rev-vdW-DF2 run on surface reaction CH3CH2C(O)CCCHCHCH* + O* ⟶ CH3CH2C(O)CCCHCHC* + OH* on the Mo(321) slab (remark: not checked against measurements) finished: ΔrE for separately adsorbed species = 0.24 eV
HSE06-D3(BJ)//r²SCAN+rVV10 run on amorphous SiO2 film surface with an areal OH density of 4.1/nm², reaction nPrCOOH → C4H7O2* + H* (by O-H scission, opening one of the surface's Si-O bonds; nPrCOOH = butanoic acid), A = 1.45 nm² per cell (remark: not checked against measurements; one patch of a glass that a learned potential made; the slab has a lower form) finished: E(adsorbed products) − E(separated reactants) = -0.76 eV
rev-vdW-DF2 run on reaction Ru(dmpd)2* + O* → Ru(CH3C(CH)CHC(CH2)CH3)(dmpd)* + OH* on Ru(10-15), dmpd: 2,4-dimethylpentadienyl (remark: this method puts whole depositions too far uphill) finished: ΔrE for separately adsorbed species = -1.11 eV
rev-vdW-DF2//r²SCAN+rVV10 run on bare Si(100), with buckled dimers (p(2×2)), reaction PH2(tBu) → PH2* + tBu* (PH2(tBu) = (tert-butyl)phosphine), 1.18 nm² cell (remark: not checked against measurements) finished: E(adsorbed products) − E(separated reactants) = -2.69 eV